optB88-vdW//rev-vdW-DF2 gives MoO₂(acac)2* → MoO(acac)2* + O* on Mo(321) with 5.4 Si/nm² preadsorbed (1.67 nm² cell, acac: acetylacetonate) (remark: the same calculation in rev-vdW-DF2 missed its lab check on clean surfaces' barriers) a forward barrier Ea,fwd, referenced to the adsorbed reactant of 0.15 eV and a transition-state energy relative to the gas-phase reactant of -3.95 eV.
r²SCAN+rVV10//rev-vdW-DF2 predicts that the reaction Ru(CH2CHCHCH2)(PhEt)* → Ru(cyclo[C(CHCH3)CHCHCHCHCH])(CH2CHCHCH2)* + H* on Ru(0001) precovered with 3.8 NH per nm² (1.59 nm² cell, PhEt: ethylbenzene) (remark: the same calculation in rev-vdW-DF2 missed its lab check on clean surfaces' barriers; a bond is so stretched that an adsorbate may be little more than its pieces) has a forward barrier Ea,fwd, referenced to the adsorbed reactant of 0.30 eV.
optB88-vdW//rev-vdW-DF2 gives the reaction Co(acac)2* → Co(CH3C(O)CHC(CH2)O)(acac)* + H* on Si-terminated CoSi2(111) precovered with 2.7 N(CH3)2 per nm² (1.49 nm² cell, acac: acetylacetonate) (remark: the same calculation in rev-vdW-DF2 missed its lab check on clean surfaces' barriers) a forward barrier Ea,fwd, referenced to the adsorbed reactant of 0.91 eV, a transition-state energy relative to the gas-phase reactant of -0.98 eV and a change in apparent activation energy relative to the clean surface, both measured from the gas phase of 0.60 eV.
rev-vdW-DF2 gives bond cleavage in SiH₃SiH₂SiH₂* yielding SiH₃SiH₂* and SiH₂* on the Sc/Si-terminated (010) facet of ScSi (axes chosen so that c < a < b) (remark: this method missed its lab check; an adsorbate has partly split) a forward barrier Ea,fwd, referenced to the adsorbed reactant of 0.66 eV.
rev-vdW-DF2 predicts that the dissociation of adsorbed CH₃CH(CH₃)OH into adsorbed CH₃C(CH₃)OH and H on PF₃-precovered Rh(111) (3.0 PF₃ per nm²) (A = 1.01 nm²) (remark: this method missed its lab check on clean surfaces' barriers) has a forward barrier Ea,fwd, referenced to the adsorbed reactant of 0.80 eV and a change in apparent activation energy relative to the clean surface, both measured from the gas phase of -0.15 eV.
r²SCAN+rVV10//rev-vdW-DF2 gives Al(CH₃)I* dissociating to Al(CH₃)* + I* on Al/Cu-terminated θ-CuAl₂(101) (remark: the same calculation in rev-vdW-DF2 missed its lab check) a forward barrier Ea,fwd, referenced to the adsorbed reactant of 0.11 eV.
rev-vdW-DF2 predicts that WO₂Cl₂(a) → WO₂Cl(a) + Cl(a) on Si-terminated t-WSi₂(112) predosed to a coverage of 18.5 W atoms/nm² (A = 1.24 nm²) (remark: this method missed its lab check on clean surfaces' barriers; the surface itself rearranges; an adsorbed state may be short-lived; it may split as it lands; the layer is metastable) has a forward barrier Ea,fwd, referenced to the adsorbed reactant of 0.34 eV.
rev-vdW-DF2 predicts that splitting of chemisorbed CH₃N into adsorbed CH₂N and a hydrogen adatom on Al-terminated NiAl(100) (remark: this method missed its lab check) has a forward barrier Ea,fwd, referenced to the adsorbed reactant of 0.36 eV.
RPBE//rev-vdW-DF2 gives the reaction Nb(CH₃)₃Cl₂* → Nb(CH₂)(CH₃)₂Cl₂* + H* on Si-terminated NbSi₂(101̄2) precovered with 3.3 N(CH₃)₂ per nm² (A = 1.53 nm²) (remark: the layer rearranges into a higher form than its reference, and a lower one may exist; the search may have missed a lower arrangement of the layer; the reactant is unbound in this method, so this means little) a forward barrier Ea,fwd, referenced to the adsorbed reactant of 0.50 eV.
rev-vdW-DF2 gives the elementary step CH₃C(C)NH₂* + * → CH₃C(C)NH* + H* on Pt(111) (remark: this method missed its lab check) a forward barrier Ea,fwd, referenced to the adsorbed reactant of 1.07 eV.
r²SCAN+rVV10//rev-vdW-DF2 predicts that the surface reaction CH₃CNCH₃_ads → CH₃CNCH₂_ads + H_ads on NiSi(010) terminated by both Ni and Si atoms (axis convention b < a < c) (remark: the same calculation in rev-vdW-DF2 missed its lab check) has a forward barrier Ea,fwd, referenced to the adsorbed reactant of 0.86 eV.
rev-vdW-DF2 gives the reaction SiH₄* → SiH₃* + H* on Si-terminated TaSi₂(101̄2) precovered with 3.9 N(CH₃)₂ per nm² (A = 1.53 nm²) (remark: this method missed its lab check on clean surfaces' barriers; the layer rearranges into a higher form than its reference, and a lower one may exist) a forward barrier Ea,fwd, referenced to the adsorbed reactant of 0.06 eV, a transition-state energy relative to the gas-phase reactant of -0.18 eV and a change in apparent activation energy relative to the clean surface, both measured from the gas phase of 0.58 eV.
RPBE//rev-vdW-DF2 gives the reaction HfH(cyclo[CCHCHCHCH])Cl* → HfH(cyclo[CCHCHCHCH])* + Cl* on Hf/N-terminated HfN(100) a forward barrier Ea,fwd, referenced to the adsorbed reactant of 1.04 eV.
RPBE//rev-vdW-DF2 gives the decomposition of SiH₃CH₃* to CH₃* + SiH₃* on Cp-covered Co/Si-terminated CoSi(100) at 1.9 Cp/nm² (A = 1.56 nm²) (remark: it may split as it lands) a forward barrier Ea,fwd, referenced to the adsorbed reactant of 1.30 eV.
r²SCAN+rVV10//rev-vdW-DF2 gives Ti(CH₃)Cl₃* splitting into TiCl₃* and CH₃* on the (111) facet of C54-TiSi₂, Si-terminated, with 10.3 Cl per nm² preadsorbed (A = 1.36 nm²) (remark: the same calculation in rev-vdW-DF2 missed its lab check on clean surfaces' barriers; the surface itself rearranges; the layer rearranges into a lower form than its reference; it may split as it lands; the layer has a lower arrangement that the search missed; counts from the reactant's rearranged layer; may include a further rebuilding of the surface) a forward barrier Ea,fwd, referenced to the adsorbed reactant of 1.18 eV.
RPBE//rev-vdW-DF2 gives splitting of chemisorbed Al(C₂H₅)F into adsorbed Al(C₂H₅) and a fluorine adatom on Al-terminated Ni₂Al₃(101̄1) a forward barrier Ea,fwd, referenced to the adsorbed reactant of 0.11 eV.
r²SCAN+rVV10//rev-vdW-DF2 gives the reaction Ir(EtCp)(chd)* → Ir(cyclo[CH2CHCHCHCHCH])(EtCp)* + H* on Ir(111) precovered with 5.6 CO per nm² (1.61 nm² cell, chd: 1,3-cyclohexadiene) (remark: the same calculation in rev-vdW-DF2 missed its lab check on clean surfaces' barriers) a forward barrier Ea,fwd, referenced to the adsorbed reactant of 0.64 eV and a change in apparent activation energy relative to the clean surface, both measured from the gas phase of 0.14 eV.
r²SCAN+rVV10//rev-vdW-DF2 predicts that cyclo[CH(SiI₂)CHCHCHCH]* → cyclo[CH(SiI)CHCHCHCH]* + I* on the Mo/Si-terminated tetragonal MoSi₂(110) surface (remark: the same calculation in rev-vdW-DF2 missed its lab check; the saddle has no imaginary mode on a rigid slab) has a forward barrier Ea,fwd, referenced to the adsorbed reactant of 0.54 eV.
rev-vdW-DF2 gives the reaction Ru(acac)2(CO)2* → Ru(acac)(CO)2* + acac* on Al-terminated RuAl(100) (acac: acetylacetonate) (remark: this method missed its lab check; the barrier may be far too high, as the path may not begin at the reactant's lowest pose) a forward barrier Ea,fwd, referenced to the adsorbed reactant of 0.92 eV.